- amorphous SiO2 with 4.1 OH per nm², reaction [C2H3O2]* + MoO2Br2 → Br* + [C2H3O2]MoO2Br at a full inhibitor layer of acetic acid (bound by AcOH + OH* → C2H3O2* + H2O; 3.4 per nm²), 1.45 nm² cell, gas at 10 Pa: transition-state theory on HSE06-D3(BJ)//r²SCAN+rVV10 (remark: not checked against measurements; a higher saddle may lie on the way; an unconfirmed saddle; one patch of a glass that a learned potential made; the by-product is still bonded; the slab has a lower form; with estimated vibrations) log10 of the net turnover frequency in s⁻¹ at 250 °C, neglecting competing reactions -10.1, log10 of the net turnover frequency in s⁻¹ at 400 °C, neglecting competing reactions -8.1, log10 of the net turnover frequency in s⁻¹ at 550 °C, neglecting competing reactions -6.8